1. YScSi₂O₇ [No. 5], +1.5% biaxial strain in the (001) plane: PBE volume per atom 12.7 Å3/atom
2. zincblende SnGe: GFN1-xTB (tight binding) Hill-averaged shear modulus GH 22.94 GPa, Young's modulus E in the Hill approximation 61.57 GPa, single-crystal elastic constant C11 86.48 GPa, single-crystal elastic constant C12 54.32 GPa, single-crystal elastic constant C44 29.09 GPa
3. CoPtNi₆ [No. 225]: WC magnetic moment per atom 0.74 Bohr magnetons per atom
4. MgZnO₂ [No. 166], +2% biaxial strain in the (0001) plane: rigid-ion Morse (force field) elastic strain energy 8.111 meV atom⁻¹, average of the two in-plane principal stresses (tension taken as positive) 6.774 GPa